Simulation summary

At the r2SCAN-D4//PBE0-D3(BJ) level, the gas-phase reaction Hf(CF3)(OMe)3 → Hf(CF3)(OMe)2 + OMe (remark: not checked against measurements; a species has a lower, rearranged form) shows a bond dissociation enthalpy, ΔH_298 of 497.9 kJ/mol. At the hybrid DFT (HSE06) level, magnesium-vacancy-assisted migration of magnesium-site tin in magnesium monoxide in Fm-3m, No. 225 (path: the lowest for long-range travel, charge 0) (remark: not checked against measurements) shows a migration energy barrier of 3.10 eV, an activation volume for migration (positive when the barrier increases with pressure) of 1.9 Å3, a biaxial strain sensitivity of the activation energy for migration, (001) plane, tension positive, signed minimum over orientations of -151 meV/%, a strain derivative of the migration barrier for biaxial strain in the (001) plane (tensile positive), maximum over orientations of 34 meV/%, a min. dE_m/dε over orientations (uniaxial stress ∥ [110], tensile ε > 0) of -192 meV/% and a (∂Em/∂ε)_max over orientations, uniaxial stress along [110], tension positive of 48 meV/%. According to HSE06 band edges on the r2SCAN+rVV10 line-up, the short-circuited MoN/wz-GaN/MoN heterostructure (N-terminated electrodes, all layers (0001)-oriented) (monodomain ferroelectric 8 cation layers thick, NiAs-type MoN constrained to its in-plane lattice, abrupt interfaces) (remark: this method missed its lab check; an electrode reconstructed; carriers spilled into the film in r2SCAN+rVV10, so barriers and fields reflect a pinned band edge, not the interface; in GaN, electron barriers came out too high and hole barriers too low) has a Φn (P pointing away from the interface) of -0.36 eV, an electron barrier height for polarization directed toward the interface of 2.02 eV, a hole Schottky barrier height with polarization pointing away from the interface of 3.56 eV and a p-type Schottky barrier with polarisation pointing towards the interface of 1.18 eV. At the r2SCAN+rVV10 level, ClF/hydroxylated α-Al2O3(0001), bridging OH density 15.3 nm⁻² (intact molecule, surface coverage 0.73 nm^-2) shows a surface deformation energy of 0.14 eV, an adsorbate preparation energy of 0.12 eV, an adsorbate-slab interaction energy, excluding deformation energies of -1.23 eV, an adsorption energy contribution from nonlocal vdW correlation of -0.14 eV, a ΔE_ZPE on adsorption of 0.03 eV and a highest normal-mode wavenumber of the adsorbate in the harmonic approximation of 594 1/cm. According to rev-vdW-DF2//r2SCAN+rVV10, the etch step *RuOF + *F → RuOF2(g) (the Ru is an adatom, and takes F from the terrace) on (0001) surface of ruthenium carrying 1.0 F per nm² on the terrace (lateral cell area of 1.01 nm²) (remark: not checked against measurements) has a reverse activation barrier relative to the adsorbed products of 0.27 eV. At the rev-vdW-DF2 level, atomic H adsorbed on Rh(111) precovered with 5.7 CO per nm² (1.57 nm² cell) shows a d(H_ads–Rh_surf), shortest of 1.86 Å. According to HISS, an O dangling bond (backed by one Ge) with added H near the interface of GeO2 on Ge(001) (model 2) (4.3 Å deep in a-GeO2, measured from interface 2) (remark: one site in one model; shallow levels aren't counted; a lower structure may be missing; includes a wider rearrangement of the stack) has a q for all EF within the Ge band gap of 0.00 e. According to TASK on r2SCAN geometries, cubic SiC (3C, F-43m) with 6.25% of the silicon atoms replaced by tellurium (3.0×10²¹ cm⁻³) (periodic neutral impurities, r2SCAN lattice of the undoped host, spin-orbit coupling neglected) (remark: not checked against measurements) has a doped-to-undoped band velocity ratio at the Fermi surface, corrected for supercell band folding of 0.96, an unfolded spectral weight at the Fermi wave vector kF of 93 %, a relative Te weight in the band's Fermi-surface states of 22 % and a site-projected band weight at the Fermi surface (replaced atom, before doping) of 4.8 %.